Calculated properties

When the etch step (*O)2Si(OH)2 + HF(g) + HF(g) → (*O)SiF(OH)2 + *OH + HF(g) (HF breaking the Si-O back bond, with a second HF as the proton's relay) on α-quartz SiO2(0001) with 9.7 geminal OH groups per nm² (1.44 nm² surface cell) is calculated with r2SCAN+rVV10 (remark: not checked against measurements; a better way to the gas may need less), the energy of the desorbed gaseous product relative to its adsorbed state is 0.53 eV.

We ran rev-vdW-DF2//r2SCAN+rVV10 on the reaction Si2H6(g) + Cl* → SiH3* + SiH3Cl(g) (exchange with a surface group; the two bonds swap partners) at a surface Si atom that is rebonded to a step on stepped Cl-covered Si(001)-(2×1) with SB steps of the rebonded type (4.73 nm² surface cell) (remark: not checked against measurements; includes a rearrangement after desorption; other bonds change too; the product isn't quite the equation's) and found that its energy needed to release the adsorbed product into the gas phase is -1.64 eV.

When the etch step *HfCl2 + *O + HF(g) + HF(g) → *HfCl2-F + *O-H + HF(g) (HF splitting its H-F bond over HfCl2 and O, with a second HF as the proton's relay) on chlorinated monoclinic HfO2(-111) bearing 2.3 terminal Cl nm⁻² and 6.9 bridging Cl nm⁻² (at a site where one Hf atom starts bonded to O at 1.98, O at 2.03, O at 2.06, O at 2.17, O at 2.31, Cl at 2.42, Cl at 2.73 Å, 1.31 nm² cell) is calculated with RPBE//r2SCAN+rVV10 (remark: not checked against measurements; a better way to the gas may need less; includes the strain of a crowded layer), the energy of the desorbed gaseous product relative to its adsorbed state is 0.22 eV.

When the reaction N-H* + Ta(NtBu)(NEt2)3 → N-Ta(NtBu)(NEt2)2* + HNEt2 (first ligand exchange) on β-Si3N4(0001) bearing 6.0 NH2 groups and 6.0 NH groups per nm² (1.50 nm² surface cell) is calculated with rev-vdW-DF2//r2SCAN+rVV10 (remark: not checked against measurements; includes a rearrangement after desorption), the energy needed to release the adsorbed product into the gas phase is -0.60 eV.

We ran r2SCAN+rVV10 on the etch step (*Ge)GeCl3 + Cl(g) → *Ge• + GeCl4(g) (Cl• breaking the last Ge-Ge back bond; once the site has reacted with 2 Cl2) on Si0.5Ge0.5(100)-(2×1) surface, each dimer atom capped by one Cl (initial bond lengths of one Ge at the site: Ge–Cl 2.17, 2.17 and 2.18 Å, Ge–Ge 2.57 Å, 1.22 nm² surface cell) (remark: not checked against measurements; includes the strain of a crowded layer; one random arrangement of the alloy) and found that its energy of the desorbed gaseous product relative to its adsorbed state is 0.34 eV.